Calculated properties

In6PAs2Sb3 (P1) was studied in PET-MAD-S 1.6 (machine-learned potential), where its E_f equals -0.28 eV/atom.
orthorhombic MnSb4 (Fmmm, orthorhombic) was studied in MACE-MPA-0 (machine-learned potential) (remark: doubtful), where its E_f equals 0.11 eV/atom.
Within TM, rhombohedral Ba2SrCu3As3 (R32, rhombohedral) (ordered R32 structure with 42% unlike-atom pairs) (remark: doubtful: it includes the strain energy of another functional's geometry) is found to have an E_f of -0.76 eV/atom.
tetragonal Zr4Ti3Al5V4 (I4mm, tetragonal) was studied in PET-OMat-S (machine-learned potential), where its E_f equals -0.19 eV/atom.
Within r2SCAN, orthorhombic Ir3RuO8 (Immm, orthorhombic) is found to have an E_f of -1.02 eV/atom.
Within MACE-MPA-0 (machine-learned potential), orthorhombic ZrPd3Si5 (Imm2, orthorhombic) is found to have an E_f of -0.34 eV/atom.
Within optB88-vdW, tetragonal TiCo4Ge3 (I4/mmm, tetragonal) (remark: doubtful: it includes the strain energy of another functional's geometry) is found to have an E_f of -0.22 eV/atom.
pyrite-type PbO2 (Pa-3) was studied in SCAN (remark: doubtful: it includes the strain energy of another functional's geometry), where its E_f equals -0.90 eV/atom. When PbO2 (plattnerite, P42/mnm) is measured, the formation enthalpy is -0.9584 eV/atom (298.15 K).
Within r2SCAN, monoclinic CrNbN2 (Cm, monoclinic) (remark: doubtful: it includes the strain energy of another functional's geometry) is found to have an E_f of -1.06 eV/atom.
Within SCAN, Ba2SrZr3O9 (Cmm2) (remark: doubtful: it includes the strain energy of another functional's geometry) is found to have an E_f of -3.67 eV/atom.
trigonal PtCoCu2Al6 (P3m1, trigonal) was studied in LDA (remark: doubtful: it includes the strain energy of another functional's geometry), where its E_f equals -0.52 eV/atom.
Within PBEsol, orthorhombic NaBCl4 (Cmcm, orthorhombic) is found to have an E_f of -1.29 eV/atom.
Within rev-vdW-DF2, monoclinic ordered Zn0.5Hg0.5S (P21/m, monoclinic) is found to have an E_f of -0.43 eV/atom.
Within r2SCAN, triclinic La2PdAuAg4 (P1, triclinic) (ordered P1 structure with 67% unlike-atom pairs) is found to have an E_f of -0.40 eV/atom.
monoclinic TiVPd10 (C2/m, monoclinic) was studied in r2SCAN, where its E_f equals -0.37 eV/atom.
Within r2SCAN, Cu2ZnHfS4 (P-42m) is found to have an E_f of -0.96 eV/atom.